DFT results

Formula & Symmetry & System & Method & Remark & Surface energy [J/m²] \\
\hline
Sc2SiTe4 & C2/m, monoclinic & (100) surface plane & r2SCAN+rVV10 & may be polar & 0.47 \\
AgZn2BO4 & I-42m & (114) surface & r²SCAN & - & 1.04 \\
ZnInGeAs3 & Cm & (11-1) surface & r²SCAN & - & 0.69 \\
U2Co3Si & P6_3/mmc, hexagonal & (10-12) surface plane & r²SCAN & - & 2.11 \\
BaLaMgRuO6 & R3 & (01-15) surface & r²SCAN & may be polar & 1.30 \\
KSH & P2_1/m, monoclinic & (110) surface plane & r²SCAN & - & 0.14 \\
Rb3Ga2As2 & R-3m, rhombohedral & (01-18) surface plane & r2SCAN+rVV10 & - & 0.20 \\
InSn2I5 & I4/mcm, tetragonal & (102) surface plane & r2SCAN+rVV10 & - & 0.18 \\